DFT results

According to GGA-PBE, tetragonal ZrO₂ (remark: doubtful) has a mh* (harmonic average over directions) of 1.512 m0.